## (110) tetragonal Ti5WCo4 surface in P4/mmm, #123, t_film = 8.5 Å
r2SCAN meta-GGA results
γ_surf: 2.16 J/m^2

## (100) orthorhombic Fe3Ir surface in Pmmn, #59, t_film = 4.0 Å
optB88-vdW results
remark: doubtful: it includes the strain energy of another functional's geometry
γ_surf: 2.66 J/m^2

## (110) monoclinic Ge2SnTe4 surface in C2/m, #12, t_film = 3.9 Å
HSE06 hybrid DFT results
remark: doubtful: it includes the strain energy of another functional's geometry
γ_surf: 0.21 J/m^2

## Cs2LuAgF6 in Fm-3m, (110) surface, 6.4 Å film
WC results
remark: doubtful: it includes the strain energy of another functional's geometry
γ_surf: 0.31 J/m^2

## Pd4Te in Fdd2, (100) surface, 9.6 Å film
mBEEF results
remark: doubtful: it includes the strain energy of another functional's geometry
γ_surf: 0.82 J/m^2

## (100) tetragonal YNiSiN surface in P4/nmm, #129, t_film = 5.4 Å
mBEEF results
remark: doubtful: it includes the strain energy of another functional's geometry
γ_surf: 1.74 J/m^2

## (11-20) epsilon-nickel nitride surface, t_film = 9.1 Å
DFT (PBEsol) results
γ_surf: 2.14 J/m^2

## (11-20) trigonal K2Pb2AsSb surface in P3m1, #156, t_film = 8.8 Å
DFT (PBEsol) results
γ_surf: 0.36 J/m^2

## (10-11) rhombohedral Hf3N2 surface in R-3c, #167, t_film = 9.1 Å
MS-PBEl results
remark: doubtful: it includes the strain energy of another functional's geometry
γ_surf: 2.30 J/m^2

## (110) tetragonal MgLa2 surface in P4/mmm, #123, t_film = 7.9 Å
SG4 results
remark: doubtful: it includes the strain energy of another functional's geometry
γ_surf: 0.83 J/m^2

## (10-10) hexagonal IrAl2 surface in P-62m, #189, t_film = 18.4 Å
DFT (PBEsol) results
γ_surf: 2.04 J/m^2

## (001) monoclinic Sr2NbN3 surface in C2/c, #15, t_film = 12.5 Å
PET-MAD-S 1.6 (machine-learned potential) results
γ_surf: 1.02 J/m^2